FePI [Pmn21], under uniaxial strain of +2% in the [010] direction by DFT (PBEsol) (remark: doubtful) -> lattice parameter b 5.207 angstrom, shortest I nearest-neighbour distance 2.583 angstrom, first-shell I bond distance (max.) 2.892 angstrom
Ge2STe [Cm], -1% biaxial strain in the (001) plane by r2SCAN meta-GGA -> lattice parameter b 3.962 angstrom, lattice parameter c 13.41 angstrom, calculated density 5.172 g/cm3, average nearest-neighbor distance ⟨dNN⟩ 2.587 angstrom, shortest Te nearest-neighbour distance 2.784 angstrom, first-shell Te bond distance (max.) 3.287 angstrom